Calculated properties

homogeneous gas reaction in which TiI4 and Al(C2H5)3 swap ligands to yield Ti(C2H5)I3 and Al(C2H5)2I
functional: ωB97M-V//ωB97X-D3(BJ)
remark: not checked against measurements
enthalpy change from reactants to products at 298 K: -34.4 kJ/mol
reaction free energy ΔG at 100 °C and 1 bar: -45.2 kJ/mol
reaction free energy ΔG at 200 °C and 1 bar: -48.6 kJ/mol
reaction free energy ΔG at 300 °C and 1 bar: -52.2 kJ/mol
reaction free energy ΔG at 400 °C and 1 bar: -55.9 kJ/mol